Relaxed structures from a DFT study of the reaction N-Ta(NtBu)(NEt2)2* + NH2 → N-Ta(NtBu)(NEt2)(NEtCHMe)* + NH3 (hydrogen abstraction by a radical; following N-H* + Ta(NtBu)(NEt2)3 → N-Ta(NtBu)(NEt2)2* + HNEt2; the grafted Ta is bonded to one N of the surface) on θ-TaN(0001), with a full layer of NH in the places of the next N

They can include metastable forms and reference structures, such as a clean host or a free molecule. Learned potentials proposed many of the starting structures, and made any amorphous part.

A slab (C12H39N51Ta49, net moment 2.3 μB), relaxed in r2SCAN+rVV10 with the first 36 atoms held:
151
Lattice="10.1499 0 0 -5.0749 8.79 0 0 0 30" pbc="T T F"
Ta 0 0 6
Ta 5.075 0 6
Ta 2.537 1.465 6
Ta 7.612 1.465 6
Ta 0 2.93 6
Ta 5.075 2.93 6
Ta -2.537 4.395 6
Ta 2.537 4.395 6
Ta 0 5.86 6
Ta 5.075 5.86 6
Ta -2.537 7.325 6
Ta 2.537 7.325 6
N 3.383 0 7.44
N 8.458 0 7.44
N 0.846 1.465 7.44
N 5.921 1.465 7.44
N -1.692 2.93 7.44
N 3.383 2.93 7.44
N 0.846 4.395 7.44
N 5.921 4.395 7.44
N -1.692 5.86 7.44
N 3.383 5.86 7.44
N -4.229 7.325 7.44
N 0.846 7.325 7.44
Ta 0 0 8.88
Ta 5.075 0 8.88
Ta 2.537 1.465 8.88
Ta 7.612 1.465 8.88
Ta 0 2.93 8.88
Ta 5.075 2.93 8.88
Ta -2.537 4.395 8.88
Ta 2.537 4.395 8.88
Ta 0 5.86 8.88
Ta 5.075 5.86 8.88
Ta -2.537 7.325 8.88
Ta 2.537 7.325 8.88
N 8.458 0 10.314
N 0.846 1.464 10.314
N 5.921 1.465 10.314
N -1.692 2.93 10.314
N 3.384 2.93 10.313
N 0.846 4.395 10.314
N 5.921 4.395 10.315
N -1.692 5.861 10.314
N 3.383 5.86 10.314
N -4.228 7.325 10.315
N 0.846 7.325 10.315
N -1.692 8.789 10.314
Ta 0.001 0 11.769
Ta 2.537 1.464 11.767
Ta 7.613 1.466 11.771
Ta -0.001 2.931 11.768
Ta 5.076 2.93 11.768
Ta -2.537 4.396 11.77
Ta 2.537 4.396 11.77
Ta -0.001 5.86 11.771
Ta 5.076 5.86 11.768
Ta -2.537 7.324 11.776
Ta 2.538 7.324 11.769
Ta 0 8.789 11.767
N 8.457 0.005 13.175
N 0.845 1.465 13.168
N 5.926 1.466 13.173
N 3.381 2.934 13.172
N 8.455 2.931 13.176
N 0.846 4.399 13.176
N 5.925 4.396 13.171
N -1.695 5.863 13.181
N 3.381 5.855 13.174
N -4.218 7.324 13.18
N 0.844 7.321 13.171
N -1.694 8.78 13.177
Ta 0.01 0.013 14.633
Ta 2.519 1.462 14.625
Ta 7.612 1.466 14.647
Ta 0.004 2.924 14.632
Ta 5.083 2.944 14.637
Ta 2.536 4.395 14.644
Ta 7.604 4.4 14.647
Ta 5.085 5.848 14.628
Ta -0.003 5.87 14.647
Ta 2.525 7.325 14.637
Ta 0.01 8.773 14.624
Ta -2.532 7.319 14.675
N 3.404 0.036 15.865
N 0.847 1.465 15.86
N 5.9 1.464 15.866
N -1.683 2.931 15.864
N 3.388 2.909 15.859
N 0.837 4.39 15.857
N 5.912 4.394 15.85
N 3.392 5.872 15.868
N 0.858 7.329 15.854
N 5.889 7.326 15.879
N 3.394 8.774 15.87
N -1.684 5.832 15.958
H 5.928 4.557 16.849
H 3.555 0.168 16.854
H 0.867 1.436 16.87
H 5.85 1.486 16.877
H 3.387 2.849 16.868
H -1.619 3.026 16.87
H 0.704 4.417 16.861
H 3.387 5.904 16.88
H 5.758 7.301 16.881
H 0.776 7.391 16.86
H 3.427 8.743 16.881
Ta -1.72 5.885 17.939
H 1.524 3.064 18.106
H 4.358 4.034 18.074
H -0.709 1.814 18.226
H 6.791 0.138 18.254
H -2.363 8.512 18.371
H 6.824 3.406 18.469
N -0.778 4.5 18.599
N -0.56 7.458 18.616
N 6.578 5.456 18.722
H 4.63 6.261 18.896
H -4.217 7.428 18.933
C 4.78 3.711 19.027
H 1.263 6.585 19.013
H 4.66 2.625 19.094
C 1.364 3.433 19.122
C 6.26 4.076 19.122
C -1.687 8.073 19.112
H 1.836 4.414 19.201
C -0.764 2.14 19.268
C 5.649 6.431 19.282
C 1.468 8.709 19.296
C -0.133 3.529 19.446
C 0.668 7.416 19.398
H 8.337 2.154 19.566
H 5.99 0.77 19.699
H 1.866 2.755 19.819
H 4.186 4.156 19.826
H -0.243 1.403 19.888
H 2.401 8.618 19.857
H 6.612 3.872 20.146
H 0.461 7.192 20.453
C -1.827 8.581 20.509
H 2.209 0.059 20.707
H 3.852 0.691 20.686
C 5.6 6.446 20.809
C -0.297 3.961 20.912
H 0.189 4.925 21.075
H -1.357 4.066 21.154
H 5.186 5.52 21.209
H -3.547 6.567 21.222
H 4.975 7.27 21.165
H -1.522 7.841 21.252
H 0.148 3.229 21.592

A slab (C12H39N51Ta49, net moment 0.5 μB), relaxed in r2SCAN+rVV10 with the first 36 atoms held:
151
Lattice="10.1499 0 0 -5.0749 8.79 0 0 0 30" pbc="T T F"
Ta 0 0 6
Ta 5.075 0 6
Ta 2.537 1.465 6
Ta 7.612 1.465 6
Ta 0 2.93 6
Ta 5.075 2.93 6
Ta -2.537 4.395 6
Ta 2.537 4.395 6
Ta 0 5.86 6
Ta 5.075 5.86 6
Ta -2.537 7.325 6
Ta 2.537 7.325 6
N 3.383 0 7.44
N 8.458 0 7.44
N 0.846 1.465 7.44
N 5.921 1.465 7.44
N -1.692 2.93 7.44
N 3.383 2.93 7.44
N 0.846 4.395 7.44
N 5.921 4.395 7.44
N -1.692 5.86 7.44
N 3.383 5.86 7.44
N -4.229 7.325 7.44
N 0.846 7.325 7.44
Ta 0 0 8.88
Ta 5.075 0 8.88
Ta 2.537 1.465 8.88
Ta 7.612 1.465 8.88
Ta 0 2.93 8.88
Ta 5.075 2.93 8.88
Ta -2.537 4.395 8.88
Ta 2.537 4.395 8.88
Ta 0 5.86 8.88
Ta 5.075 5.86 8.88
Ta -2.537 7.325 8.88
Ta 2.537 7.325 8.88
N 3.384 0 10.314
N 8.458 0 10.315
N 0.845 1.465 10.314
N 5.92 1.464 10.316
N -1.691 2.928 10.314
N 3.384 2.93 10.314
N 0.846 4.395 10.315
N 5.92 4.395 10.314
N -1.692 5.86 10.313
N 3.383 5.86 10.314
N -4.229 7.325 10.315
N 0.846 7.326 10.315
Ta 0 -0.001 11.77
Ta 2.535 1.465 11.766
Ta 7.611 1.464 11.771
Ta -0.001 2.932 11.768
Ta 5.076 2.93 11.768
Ta -2.537 4.395 11.768
Ta 2.538 4.396 11.768
Ta -0.001 5.862 11.77
Ta 5.077 5.861 11.769
Ta -2.536 7.325 11.772
Ta 2.539 7.325 11.77
Ta -0.001 8.787 11.772
N 0.845 1.47 13.172
N 5.92 1.46 13.178
N 3.382 2.931 13.17
N 8.454 2.935 13.174
N 0.843 4.4 13.173
N 5.928 4.394 13.171
N -1.691 5.858 13.174
N 3.388 5.86 13.175
N -4.222 7.326 13.177
N 0.845 7.323 13.178
N -1.697 8.784 13.178
N 3.382 8.788 13.176
Ta 2.517 1.47 14.619
Ta 7.591 1.459 14.642
Ta 5.085 2.933 14.636
Ta 0.005 2.954 14.64
Ta -2.532 4.4 14.634
Ta 2.533 4.396 14.637
Ta -0.008 5.867 14.646
Ta 5.087 5.869 14.637
Ta 2.546 7.324 14.636
Ta -5.067 8.775 14.642
Ta 0.001 8.769 14.648
Ta -2.526 7.315 14.658
N 5.911 4.389 15.85
N 3.374 0.032 15.862
N 8.462 0.01 15.871
N 0.834 1.467 15.863
N 5.904 1.466 15.872
N 3.393 2.916 15.853
N 8.464 2.907 15.856
N 0.859 4.392 15.857
N -1.69 5.825 15.944
N 3.388 5.853 15.871
N 0.862 7.325 15.881
N 5.912 7.327 15.869
H 8.455 0.025 16.884
H 3.24 0.163 16.854
H 0.84 1.503 16.874
H 5.887 1.455 16.884
H 3.416 2.871 16.862
H 8.422 2.979 16.867
H 6.028 4.409 16.857
H 0.836 4.511 16.861
H 3.421 5.846 16.884
H 0.958 7.321 16.887
H -4.205 7.367 16.879
Ta -1.642 5.866 17.934
H 5.247 3.057 18.129
H 2.391 4.008 18.062
H 7.468 1.8 18.231
H 0.011 0.054 18.286
H -0.961 8.492 18.319
H -0.071 3.378 18.517
N 7.561 4.483 18.584
N -2.751 7.437 18.67
N 0.189 5.428 18.753
H 2.148 6.221 18.859
H 0.856 7.396 18.932
C 1.989 3.678 19.021
H 2.108 2.592 19.075
C 5.418 3.436 19.139
C -1.617 8.092 19.096
C 0.513 4.049 19.151
H 4.952 4.421 19.212
H 5.606 6.562 19.18
C 7.537 2.129 19.272
C 1.143 6.399 19.276
C -4.78 8.697 19.331
C 6.919 3.525 19.448
C -3.953 7.426 19.491
H 8.588 2.135 19.561
H 0.848 0.79 19.66
H 4.917 2.768 19.847
H 2.603 4.113 19.811
H 7.015 1.398 19.899
H 4.457 8.63 19.928
H 0.186 3.851 20.185
C -1.422 8.635 20.472
H 4.696 0.124 20.621
H -3.709 7.278 20.551
H 3.048 0.744 20.656
C 1.238 6.424 20.801
C 7.098 3.964 20.91
H -1.99 4.069 21.141
H 6.614 4.928 21.075
H 1.881 7.245 21.131
H 1.657 5.498 21.197
H 0.25 6.559 21.243
H -1.69 7.91 21.246
H 6.66 3.234 21.597

A slab (C12H39N51Ta49, net moment 1.3 μB), relaxed in r2SCAN+rVV10 with the first 36 atoms held:
151
Lattice="10.1499 0 0 -5.0749 8.79 0 0 0 30" pbc="T T F"
Ta 0 0 6
Ta 5.075 0 6
Ta 2.537 1.465 6
Ta 7.612 1.465 6
Ta 0 2.93 6
Ta 5.075 2.93 6
Ta -2.537 4.395 6
Ta 2.537 4.395 6
Ta 0 5.86 6
Ta 5.075 5.86 6
Ta -2.537 7.325 6
Ta 2.537 7.325 6
N 3.383 0 7.44
N 8.458 0 7.44
N 0.846 1.465 7.44
N 5.921 1.465 7.44
N -1.692 2.93 7.44
N 3.383 2.93 7.44
N 0.846 4.395 7.44
N 5.921 4.395 7.44
N -1.692 5.86 7.44
N 3.383 5.86 7.44
N -4.229 7.325 7.44
N 0.846 7.325 7.44
Ta 0 0 8.88
Ta 5.075 0 8.88
Ta 2.537 1.465 8.88
Ta 7.612 1.465 8.88
Ta 0 2.93 8.88
Ta 5.075 2.93 8.88
Ta -2.537 4.395 8.88
Ta 2.537 4.395 8.88
Ta 0 5.86 8.88
Ta 5.075 5.86 8.88
Ta -2.537 7.325 8.88
Ta 2.537 7.325 8.88
N 3.383 0 10.313
N 8.458 0 10.314
N 0.845 1.465 10.314
N 5.921 1.465 10.314
N -1.692 2.931 10.315
N 3.383 2.93 10.313
N 0.845 4.395 10.315
N 5.922 4.396 10.315
N -1.692 5.859 10.315
N 3.384 5.86 10.313
N -4.229 7.325 10.315
N 0.846 7.325 10.314
Ta 0.001 0 11.769
Ta 2.537 1.465 11.769
Ta 7.612 1.465 11.768
Ta -0.001 2.932 11.769
Ta 5.076 2.929 11.767
Ta -2.537 4.396 11.776
Ta 2.537 4.396 11.767
Ta -0.002 5.861 11.771
Ta 5.077 5.861 11.769
Ta -2.536 7.324 11.772
Ta 2.538 7.325 11.769
Ta -0.002 8.787 11.768
N 0.848 1.469 13.174
N 5.92 1.464 13.169
N -1.696 2.938 13.182
N 3.381 2.927 13.171
N 0.845 4.399 13.174
N 5.931 4.395 13.179
N -1.693 5.858 13.182
N 3.385 5.865 13.173
N -4.225 7.325 13.175
N 0.842 7.319 13.175
N -1.695 8.788 13.177
N 3.383 8.787 13.173
Ta 2.535 1.467 14.641
Ta 7.596 1.461 14.631
Ta 5.079 2.912 14.624
Ta 0.006 2.951 14.635
Ta 2.526 4.399 14.629
Ta 5.09 5.875 14.634
Ta 2.541 7.326 14.639
Ta -5.064 8.78 14.634
Ta -0.005 8.784 14.634
Ta -2.535 4.403 14.671
Ta -0.008 5.862 14.654
Ta -2.532 7.32 14.65
N 3.381 0.015 15.871
N 8.472 0.013 15.865
N 0.83 1.467 15.866
N 5.921 1.467 15.861
N 3.39 2.948 15.865
N 8.471 2.897 15.87
N 0.859 4.391 15.864
N 5.888 4.384 15.862
N 3.389 5.848 15.867
N 0.859 7.33 15.857
N 5.91 7.329 15.867
N -1.693 5.876 15.967
H 8.506 0.015 16.876
H 0.801 1.451 16.877
H 5.947 1.525 16.869
H 8.542 2.777 16.868
H 3.397 2.97 16.878
H 0.93 4.335 16.874
H 5.74 4.342 16.856
H 3.36 5.839 16.879
H 0.742 7.306 16.86
H 5.884 7.27 16.876
H -1.655 8.754 16.881
Ta -1.673 5.895 17.941
H 1.622 8.674 17.965
H 4.479 1.139 18.204
H -4.753 8.599 18.28
H 4.828 5.456 18.362
H 1.512 2.373 18.504
H 6.057 4.229 18.61
N -0.695 7.256 18.576
H 7.76 3.102 18.666
H -0.91 2.184 18.849
N -0.673 4.286 18.803
H 1.161 5.232 18.883
C 0.66 4.285 19.043
C 5.672 5.174 19.011
N -3.406 6.171 18.953
H 1.964 7.285 19.003
C 1.508 8.279 18.975
C 4.497 0.823 19.25
C -1.426 3.092 19.189
H 4.326 7.536 19.197
C 1.472 3.078 19.348
C 5.222 8.157 19.265
C 0.029 8.207 19.384
H 3.474 0.849 19.629
H 2.5 3.377 19.554
H 7.136 0.133 19.666
C -3.711 7.368 19.742
H -2.834 8.009 19.706
H 5.088 1.545 19.824
H -0.069 0.175 19.969
H 1.114 2.505 20.211
H 4.505 3.992 20.378
C 5.134 4.883 20.411
C -1.678 3.036 20.691
H 4.526 5.703 20.797
H -3.857 7.093 20.795
H 7.817 2.198 20.942
C -0.049 7.755 20.852
H -2.15 3.963 21.019
H 0.4 6.765 20.96
H 5.943 4.697 21.119
H -0.746 2.923 21.245
H -1.09 7.693 21.176
H 0.479 8.455 21.506
